DFT results

WC run on tetragonal RbK2TeF [P4/mmm, #123] finished: volume = 30.1 Å³ per atom
DFT-HSE06 run on KLiSn2Br6 [R3] finished: computed smallest direct gap = 3.235 eV
DFT-HSE06 run on hcp cadmium (remark: without LO-TO splitting) finished: highest zone-center phonon = 83 cm⁻¹
r2SCAN+SOC run on RhPtAl2 [Cmmm] finished: formation energy = -1.05 eV per atom
SOGGA run on CdSiN2 [I-42d], -2.4% biaxial strain in the (001) plane finished: lowest optical phonon at the zone centre (negative if imaginary) = 124.3 cm⁻¹, mean electronic relative permittivity = 5.778, long-wavelength refractive index (mean over directions) = 2.404, birefringence (extraordinary less ordinary index) = -0.066
DFT (LDA) run on trigonal Na3ClF2 [P-3m1, #164] finished: shear modulus (Hill average) = 27.67 GPa, Young's modulus (Hill average) = 69.14 GPa, elastic constant C11 = 81.98 GPa, elastic constant C12 = 28.55 GPa, elastic constant C13 = 30.95 GPa
DFT-PBEsol run on rhombohedral Rb2BaSnI6 [R3, #146] finished: mean electronic relative permittivity = 3.973, long-wavelength refractive index (mean over directions) = 1.993, birefringence (extraordinary less ordinary index) = -0.005
PET-OMat-S (machine-learned potential) run on rhombohedral CaHgI2 [R-3m, #166] (remark: without LO-TO splitting) finished: highest zone-center phonon = 204 cm⁻¹